At the mBEEF level, a Bi-on-As substitution (Bi_As) (next to 1 Al and 3 Ga) in ordered Ga0.625Al0.375As (P-4m2, #115) (1 in 32) shows a calculated largest energy gap near the Fermi level of 1.253 eV and a calculated HOMO-LUMO gap of 1.253 eV.
According to vdW-DF2, a neutral H interstitial in Nb4VN5 (P-6m2) (40-atom cell) has a DOS within ~0.4 eV of E_F of 0.168 states/eV per atom.
According to r2SCAN, As substituting for Sb (site 3 of 3) in La2Ir3AgSb4 (C222) (1 in 12) has a substitution energy of -0.11 eV.
At the PBEsol level, a P-on-C substitution (P_C) in Zr4SiC2 (Cmcm, #63) (1 in 8) (remark: doubtful: it relaxed to a cell whose proportions differ from the given one's by over 8%) shows a substitution energy of -0.65 eV.
At the r2SCAN level, the (100) surface of Mg2MnSe3 (Imm2) (6.3 Å film) (remark: not the ground state) shows an E_surf of 0.55 J m⁻².
At the PET-MAD-S 1.6 (machine-learned potential) level, a neutral La self-interstitial (La_i) in Al11FeLa (P-1, #2) (26-atom cell, from the pure elements) shows an E_f of 4.48 eV.
At the PBEsol level, AuPd2La (Pmma, #51) shows a DOS within ~0.2 eV of E_F of 0.305 states/eV per atom, a shear modulus (VRH average) of 33.56 GPa, a Young's modulus E in the Hill approximation of 91.55 GPa, a VRH Poisson's ratio of 0.364, a v_L (polycrystal) of 3.703 km s⁻¹ and a polycrystalline shear wave velocity of 1.712 km s⁻¹.
At the r²SCAN+rVV10+SOC level, Sb substituting for Pb (site 1 of 2) in Pb3SnSe4 (Pmn21) (1 in 12) (remark: doubtful: it includes the strain energy of another functional's geometry) shows a substitution energy of 1.03 eV.